* Hf2ZnIn [P4/mmm]: r2SCAN modulus of the zinc nuclear quadrupole coupling e²Qq/h 15.1 MHz, highest Zn NQR frequency 4.54 MHz, V_zz(In) -11.0 ×10²¹ V/m², In-site field-gradient asymmetry parameter 0.00, modulus of the indium nuclear quadrupole coupling e²Qq/h 206 MHz, highest In NQR frequency 34.3 MHz
* BaCu2InS4 [I-42m]: r2SCAN modulus of the copper nuclear quadrupole coupling e²Qq/h 11.3 MHz, highest Cu NQR frequency 5.64 MHz, V_zz(In) -4.87 ×10²¹ V/m², In-site field-gradient asymmetry parameter 0.00, modulus of the indium nuclear quadrupole coupling e²Qq/h 90.9 MHz, highest In NQR frequency 15.2 MHz
* ZrTaB4 [P6/mmm]: r2SCAN modulus of the tantalum nuclear quadrupole coupling e²Qq/h 365 MHz, highest Ta NQR frequency 78.2 MHz, V_zz(B) 0.01 ×10²¹ V/m²
* NaLi2Sc3S6 [C2/m]: r2SCAN modulus of the lithium nuclear quadrupole coupling e²Qq/h 0.0063 MHz, highest Li NQR frequency 0.0034 MHz